Computed values

formula, space group, system, method, remark, ΔE_sub [eV]
hexagonal GeSb4Te7, -, "Bi substituting for Te (site 3 of 4), 1 of 21 replaced", PET-MAD-S 1.6 (machine-learned potential), doubtful: it includes the strain energy of another functional's geometry, 1.04
β-GaSe, -, "C substituting for Ga, 1 of 16 replaced", optB88-vdW, doubtful: it includes the strain energy of another functional's geometry, 4.93
ordered Si0.5Ge0.5, No. 187, "Ga substituting for Si (next to 4 Si), 1 of 36 replaced", MACE-MPA-0 (machine-learned potential), -, 0.26
L12 Pt3In, No. 221, "Ga substituting for In, 1 of 8 replaced", MACE-MPA-0 (machine-learned potential), -, -0.15